Simulation summary

Compound; Space group; Functional; Direct absorption onset at α = 1 μm⁻¹ [eV]; Calculated absorption onset energy minus bandgap [eV]; Direct absorption onset at α = 10 μm⁻¹ [eV]; Direct contribution to the absorption coefficient at 589 nm [per μm]; Photovoltaic efficiency limit of a 0.5 μm film from direct optical transitions [%]
monoclinic K2(OH)Cl; P21/m; r2SCAN shifted to the HSE06 gap; 5.63; 0.14; 7.30; 0.00; 0.0
monoclinic AuV3O9; C2/c; r2SCAN shifted to the HSE06 gap; 3.25; 0.32; 3.53; 0.00; 2.4
tetragonal KTlCaCl4; I4mm; r2SCAN shifted to the HSE06 gap + SOC; 5.01; 0.01; 5.11; 0.00; 0.0
Ca3(BO3)2; Pnnm; r2SCAN shifted to the HSE06 gap; 6.79; 0.59; 7.25; 0.00; 0.0
K2GaF5; C2/m; r2SCAN shifted to the HSE06 gap; 8.57; 0.25; 9.10; 0.00; 0.0
PaNbO5; P2221; r2SCAN shifted to the HSE06 gap; 4.40; 0.40; 4.74; 0.00; 0.0
C10H22Cl2CuN2; C2; r2SCAN+rVV10 shifted to the HSE06 gap; 3.07; 0.05; 3.07; 0.00; 0.8
orthorhombic CsTl2CaCl5; Immm; r2SCAN shifted to the HSE06 gap + SOC; 4.62; 0.03; 4.98; 0.00; 0.0
GdTaO4; I41/a; r2SCAN shifted to the HSE06 gap; 6.40; 0.22; 6.48; 0.00; 0.0
CsCoPO4; P21/c; r2SCAN+U shifted to the HSE06 gap; 5.04; 0.07; 6.36; 0.00; 0.0
SrC2-II; C2/c; r2SCAN shifted to the HSE06 gap; 4.18; 0.71; 4.87; 0.00; 0.0
C6H5O3N; P21/m; r2SCAN+rVV10 shifted to the HSE06 gap; 3.87; 0.21; 4.16; 0.00; 0.1
tetragonal KBa2Ta3O10; P4/mmm; r2SCAN shifted to the HSE06 gap; 4.65; 1.17; 5.07; 0.00; 0.0
GaSnBrCl4; C2/m; r2SCAN+rVV10 shifted to the HSE06 gap; 3.97; 0.06; 4.12; 0.00; 0.0
monoclinic C3H2CuN7; P21/c; r2SCAN+rVV10 shifted to the HSE06 gap; 3.69; 0.05; 3.84; 0.00; 0.6
CaCO3; Ama2; r2SCAN shifted to the HSE06 gap; 7.14; 0.52; 8.24; 0.00; 0.0
tetragonal SrPb3F8; I4/mmm; r2SCAN shifted to the HSE06 gap + SOC; 5.78; 0.23; 5.91; 0.00; 0.0
orthorhombic C8H16B2CaN4; Ccce; r2SCAN+rVV10 shifted to the HSE06 gap; 4.42; 0.15; 4.63; 0.00; 0.0
monoclinic BaTeO4; P21/c; r2SCAN shifted to the HSE06 gap; 4.91; 0.68; 5.43; 0.00; 0.0
CsKFeBr4; P-1; r2SCAN+U+rVV10 shifted to the HSE06 gap; 3.78; 0.22; 5.06; 0.00; 0.4
Lu2O2(O2); C2/m; r2SCAN shifted to the HSE06 gap; 6.01; 0.08; 6.49; 0.00; 0.0
rhombohedral LiSr3OsO6; R-3c; r2SCAN shifted to the HSE06 gap; 2.76; 0.00; 2.91; 0.00; 5.7
tetragonal Li8N2Se; I41md; r2SCAN shifted to the HSE06 gap; 3.10; 0.10; 4.01; 0.00; 3.5
monoclinic C12H15Cl2O4P; P21; r2SCAN+rVV10 shifted to the HSE06 gap; 5.16; 0.03; 5.18; 0.00; 0.0